DFT results

Q: What does RPBE give for ordered Ge₀.₂₅Si₀.₇₅O₂ in C2 (-1.5% uniaxial deformation along [010])?
A: The hole conductivity effective mass (directional harmonic mean) is 2.455 m_0, the E_strained − E_unstrained is 0.734 meV per atom and the uniaxial tensile stress (negative in compression) is -0.749 GPa.